Compound, Space group, Method, Density of states within about 0.2 eV of the Fermi level [states/eV per atom]
SnSiSb2, P4/mmm, DFT-PBEsol, 0.572